Calculated properties

Within r2SCAN+rVV10, C12H22N2O2S2 [P-1] is found to have an elastic constant C24 of -1.3 GPa, an elastic constant C25 of 0.0 GPa, an elastic constant C26 of 1.8 GPa, an elastic constant C34 of 2.0 GPa, an elastic constant C35 of 3.3 GPa and an elastic constant C36 of 1.8 GPa. Fe3Co3Si2 [R3m] was studied in r²SCAN, where its elastic constant C11 equals 432 GPa, its elastic constant C12 equals 159 GPa, its elastic constant C13 equals 134 GPa, its elastic constant C33 equals 455 GPa, its elastic constant C44 equals 112 GPa and its elastic constant C14 equals -35.1 GPa. C4H7CuNO5 [P21/c] was studied in r2SCAN+rVV10, where its elastic constant C46 equals -3.9 GPa. Within r²SCAN, Sr4Ag3Zn [Pmm2] is found to have an elastic constant C11 of 39.7 GPa, an elastic constant C12 of 23.8 GPa, an elastic constant C13 of 21.6 GPa, an elastic constant C22 of 48.7 GPa, an elastic constant C23 of 24.1 GPa and an elastic constant C33 of 35.6 GPa. TmNiO3 [P21/c] was studied in r2SCAN+U, where its elastic constant C11 equals 298 GPa, its elastic constant C12 equals 161 GPa, its elastic constant C13 equals 129 GPa, its elastic constant C22 equals 319 GPa, its elastic constant C23 equals 151 GPa and its elastic constant C33 equals 328 GPa. Within r2SCAN+rVV10, SrAs3 [C2/m] is found to have an elastic constant C11 of 84.6 GPa, an elastic constant C12 of 30.2 GPa, an elastic constant C13 of 31.6 GPa, an elastic constant C22 of 101 GPa, an elastic constant C23 of 11.6 GPa and an elastic constant C33 of 82.0 GPa. YBCO6.5 (Ba4Y2Cu6O13) [Pmmm] was studied in r²SCAN, where its elastic constant C11 equals 241 GPa, its elastic constant C12 equals 110 GPa, its elastic constant C13 equals 53.1 GPa, its elastic constant C22 equals 228 GPa, its elastic constant C23 equals 52.0 GPa and its elastic constant C33 equals 134 GPa. Mg2Pd3Au4 [C2/m] was studied in r²SCAN, where its elastic constant C11 equals 191 GPa, its elastic constant C12 equals 120 GPa, its elastic constant C13 equals 102 GPa, its elastic constant C22 equals 176 GPa, its elastic constant C23 equals 117 GPa and its elastic constant C33 equals 197 GPa. Li2BeSiS4 [I-4] was studied in r²SCAN, where its elastic constant C16 equals -0.6 GPa. Within r²SCAN, ScAg3Zn2 [P63/mmc] is found to have an elastic constant C11 of 154 GPa, an elastic constant C12 of 92.6 GPa, an elastic constant C13 of 61.4 GPa, an elastic constant C33 of 120 GPa and an elastic constant C44 of 24.8 GPa. Within r²SCAN, Pt2Al [Pmma] is found to have an elastic constant C11 of 357 GPa, an elastic constant C12 of 176 GPa, an elastic constant C13 of 139 GPa, an elastic constant C22 of 335 GPa, an elastic constant C23 of 178 GPa and an elastic constant C33 of 375 GPa. Sr7Ag2Au2 [Imm2] was studied in r²SCAN, where its elastic constant C44 equals 7.9 GPa, its elastic constant C55 equals 15.3 GPa and its elastic constant C66 equals 14.6 GPa. CuMg(SeO4)2 [P21/c] was studied in r²SCAN, where its elastic constant C11 equals 96.7 GPa, its elastic constant C12 equals 57.4 GPa, its elastic constant C13 equals 29.9 GPa, its elastic constant C22 equals 153 GPa, its elastic constant C23 equals 42.5 GPa and its elastic constant C33 equals 89.4 GPa. Within r²SCAN, TiMnB4 [P6/mmm] is found to have an elastic constant C11 of 635 GPa, an elastic constant C12 of 86.6 GPa, an elastic constant C13 of 90.9 GPa, an elastic constant C33 of 371 GPa and an elastic constant C44 of 188 GPa. Within r2SCAN+rVV10, Tl3CrS3 [P21/m] is found to have an elastic constant C44 of 10.3 GPa, an elastic constant C55 of 10.7 GPa, an elastic constant C66 of 27.9 GPa, an elastic constant C15 of 0.8 GPa, an elastic constant C25 of 1.4 GPa and an elastic constant C35 of 1.0 GPa. Ni3CrSe2S2 [Cmm2] was studied in r²SCAN, where its elastic constant C11 equals 70.9 GPa, its elastic constant C12 equals 45.5 GPa, its elastic constant C13 equals 22.5 GPa, its elastic constant C22 equals 87.3 GPa, its elastic constant C23 equals 28.5 GPa and its elastic constant C33 equals 99.1 GPa.